[r²SCAN] tetragonal Ba2Zn3In5 (P-4m2, #115): field gradient Vzz (Ba) = 3.61 ×10²¹ V/m², field gradient's asymmetry (Ba) = 0.25, quadrupole coupling size (Ba) = 20.6 MHz, highest NQR line (Ba) = 10.4 MHz
[r²SCAN] Hf4PdAl (I422): field gradient Vzz (Hf) = -12.3 ×10²¹ V/m², field gradient's asymmetry (Hf) = 0.63, quadrupole coupling size (Hf) = 1004 MHz, highest NQR line (Hf) = 206 MHz, field gradient Vzz (Pd) = -0.51 ×10²¹ V/m², field gradient's asymmetry (Pd) = 0.00
[r²SCAN] monoclinic RuPdAs6 (C2/m, #12): field gradient Vzz (Ru) = -1.29 ×10²¹ V/m², field gradient's asymmetry (Ru) = 0.92, quadrupole coupling size (Ru) = 14.3 MHz, highest NQR line (Ru) = 3.84 MHz
[r²SCAN] tetragonal Ba2Ag3AuZn4 (P-4m2, #115): field gradient Vzz (Ba) = 2.02 ×10²¹ V/m², field gradient's asymmetry (Ba) = 0.91, quadrupole coupling size (Ba) = 11.5 MHz, highest NQR line (Ba) = 6.51 MHz
[r²SCAN] trigonal TiWP2 (P-3m1, #164): field gradient Vzz (P) = -1.12 ×10²¹ V/m², field gradient's asymmetry (P) = 0.00
[r²SCAN] monoclinic In7Sn3Bi2 (P2/m, #10): field gradient Vzz (Bi) = -25.6 ×10²¹ V/m², field gradient's asymmetry (Bi) = 0.38, quadrupole coupling size (Bi) = 262 MHz, highest NQR line (Bi) = 43.1 MHz
[r²SCAN] Ni4Si (I4/m): field gradient Vzz (Ni) = 2.42 ×10²¹ V/m², field gradient's asymmetry (Ni) = 0.94, quadrupole coupling size (Ni) = 9.49 MHz, highest NQR line (Ni) = 5.39 MHz, field gradient Vzz (Si) = 0.39 ×10²¹ V/m², field gradient's asymmetry (Si) = 0.00
[r²SCAN] orthorhombic CaRhZn (Imma, #74): field gradient Vzz (Zn) = -7.82 ×10²¹ V/m², field gradient's asymmetry (Zn) = 0.97, quadrupole coupling size (Zn) = 23.1 MHz, highest NQR line (Zn) = 6.13 MHz
[r²SCAN] CsTlSiF6 (P312): field gradient Vzz (Cs) = 0.88 ×10²¹ V/m², field gradient's asymmetry (Cs) = 0.00, quadrupole coupling size (Cs) = 0.073 MHz, highest NQR line (Cs) = 0.016 MHz, field gradient Vzz (Tl) = 12.9 ×10²¹ V/m², field gradient's asymmetry (Tl) = 0.00
[r2SCAN+rVV10] rhombohedral Li3CeTe3 (R-3, #148): field gradient Vzz (Li) = -0.016 ×10²¹ V/m², field gradient's asymmetry (Li) = 0.57, quadrupole coupling size (Li) = 0.016 MHz, highest NQR line (Li) = 0.008 MHz, field gradient Vzz (Te) = 3.45 ×10²¹ V/m², field gradient's asymmetry (Te) = 0.51
[r²SCAN] monoclinic Sc2Co2Ge2C (C2/m, #12): field gradient Vzz (Sc) = -1.03 ×10²¹ V/m², field gradient's asymmetry (Sc) = 0.52, quadrupole coupling size (Sc) = 5.48 MHz, highest NQR line (Sc) = 1.14 MHz, field gradient Vzz (Co) = 2.54 ×10²¹ V/m², field gradient's asymmetry (Co) = 0.39
[r2SCAN+rVV10] orthorhombic KCuHfTe2S (Cmcm, #63): field gradient Vzz (Te) = 7.91 ×10²¹ V/m², field gradient's asymmetry (Te) = 0.80, field gradient Vzz (S) = -3.38 ×10²¹ V/m², field gradient's asymmetry (S) = 0.69, quadrupole coupling size (S) = 5.68 MHz, highest NQR line (S) = 3.06 MHz